PBE gives Eu5 Ge3 in I4/mcm a net spin moment of 4.38 μB/atom.
r²SCAN+rVV10 predicts that half-Heusler MgCuBi in F-43m has a net spin moment of 0.00 μB/atom.
r²SCAN+rVV10 gives Cs2HfF6 in P-3m1 a bulk modulus K of 30 GPa.
r2SCAN gives C2 Eu1 Ir1 in Amm2 (remark: the magnetic order is undecided) a net spin moment of 0.00 μB/atom.
r²SCAN+rVV10 predicts that K1 O4 Ru1 Sr1 in P4/nmm has a net spin moment of 0.00 μB/atom.
HSEsol gives In4SnTeBr4 in I4/m a theoretical E_gap of 1.29 eV.
r2SCAN gives NaHfSe2 in P-3m1 a density ρ of 6.69 g/cm³, a signed distance to the hull of all other phases (positive above) of 44 meV/atom, a cohesive energy per atom of 4.56 eV/atom and a N(E_F) of 0.42 per eV per atom.
r2SCAN gives Pd1 Sb1 Ti6 in Fm-3m a net spin moment of 0.00 μB/atom.
r2SCAN gives double perovskite Ba₂ScNbO₆ in Fm-3m a volume of 14.0 Å³/atom.
HSE06 gives Cu1 S2 Y1 in Pnma a theoretical E_gap of 2.65 eV.
PBE gives Ir1 Na1 O3 in Fd-3m a volume of 13.0 Å³/atom.
r2SCAN gives Ca3 Ga2 Os2 Si4 in Immm a ΔH_f of -0.54 eV/atom.